First-principles data

When a vacancy on the O sublattice (VO) in Nb2O5 (niobia) (space group No. 1) (1a site at (0.86, 0.31, 0.41)) is calculated with r²SCAN with HSE06 band edges (remark: further charges may be stable), the classical barrier ΔEb for non-radiative hole capture in the +1 charge state is 0.60 eV.

When a Nb antisite on the Zr site (NbZr) in ZnZrNb2O8 (zinc zirconium niobium oxide) (space group No. 3) is calculated with r²SCAN with HSE06 band edges, the classical barrier ΔEb for non-radiative hole capture in the 0 charge state is 4.60 eV.